Fm-3m Au(110) on Pbcn Rh2O3(001) by r²SCAN+rVV10 (remark: this method failed a lab check: work of separation) -> ideal work of separation 1.92 J/m2
I4/mcm Mo2B(001) on Fm-3m MgSe(100) by r²SCAN+rVV10 with HSE06 band edges (remark: this method failed a lab check: a barrier's change between two metals on one substrate) -> Ec − EF at the interface -0.580 eV, EF − Ev at the interface 3.12 eV
In0.875Ga0.125As/In0.4375Ga0.5625As0.3125Sb0.6875 heterostructure on In0.875Ga0.125As(001) by HSE06 + SOC -> conduction band discontinuity ΔEc (positive if higher in In0.4375Ga0.5625As0.3125Sb0.6875) 0.530 eV, valence band discontinuity ΔEv (positive if higher in In0.875Ga0.125As) -0.583 eV, theoretical bandgap of In0.875Ga0.125As 0.341 eV, theoretical bandgap of In0.4375Ga0.5625As0.3125Sb0.6875 0.287 eV
aluminum phosphide/In0.125Al0.875As0.375P0.625 heterostructure on AlP(001) by HSE06 + SOC -> conduction band discontinuity ΔEc (positive if higher in In0.125Al0.875As0.375P0.625) 0.0601 eV, valence band discontinuity ΔEv (positive if higher in AlP) -0.481 eV, theoretical bandgap of AlP 2.25 eV, theoretical bandgap of In0.125Al0.875As0.375P0.625 1.83 eV
titanium dioxide (112) [I41/amd] deposited on cubic gallium phosphide (100) by r²SCAN+rVV10 with HSE06 band edges -> valence band discontinuity ΔEv (positive if higher in TiO2) -2.58 eV, conduction band discontinuity ΔEc (positive if higher in TiO2) -1.20 eV
tetragonal tantalum dioxide (101)/cubic magnesium aluminate (111), fit 2 by r²SCAN+rVV10 (remark: this method failed a lab check: work of separation) -> ideal work of separation 2.70 J/m2
body-centered cubic potassium(110)/rhombohedral NaHoS2(10-14) by r²SCAN+rVV10 -> closest atomic contact across the interface 3.18 Å, interface dipole barrier -0.354 eV
monolayer ZrSe2 on TaC(100) by r²SCAN+rVV10 with HSE06 band edges (remark: this method failed a lab check: a barrier's change between two contacts, against spectra) -> Ec − EF at the interface 0.220 eV, EF − Ev at the interface 0.822 eV
Fm-3m Cu(111) on R-3 CaPtF6(12-32) by r²SCAN+rVV10 with HSE06 band edges (remark: this method failed a lab check: a barrier's change between two metals on one substrate) -> Ec − EF at the interface 1.46 eV, EF − Ev at the interface 3.18 eV
α-Ta(110)/hexagonal aluminum nitride (10-10) contact by r²SCAN+rVV10 with HSE06 band edges (remark: this method failed a lab check: a barrier's change between two metals on one substrate) -> Ec − EF at the interface 2.56 eV, EF − Ev at the interface 3.08 eV
tetragonal Nb3B2(100)/fcc copper(110), fit 2 by r²SCAN+rVV10 -> ideal work of separation 4.19 J/m2, closest atomic contact across the interface 2.06 Å, contact potential -1.08 eV
P63/mmc Lu(0001) on R-3m KNdTe2(0001) by r²SCAN+rVV10 -> closest atomic contact across the interface 3.07 Å, interface dipole barrier 2.86 eV
boron nitride/PtTeS vdW heterojunction by r²SCAN+rVV10 with HSE06 band edges -> conduction band discontinuity ΔEc (positive if higher in BN) 4.20 eV
MnFe4Ga (space group P-1) by r²SCAN -> theoretical band gap 0.00 eV
marcasite-type osmium diantimonide (110) deposited on trigonal tin disulfide (0001) by r²SCAN+rVV10 with HSE06 band edges -> valence band discontinuity ΔEv (positive if higher in OsSb2) 1.16 eV, conduction band discontinuity ΔEc (positive if higher in OsSb2) -0.237 eV
C2/c CaGa4O7(100) on C2/m Ga2O3(100) by r²SCAN+rVV10 with HSE06 band edges -> valence band discontinuity ΔEv (positive if higher in CaGa4O7) 0.623 eV, conduction band discontinuity ΔEc (positive if higher in CaGa4O7) 0.940 eV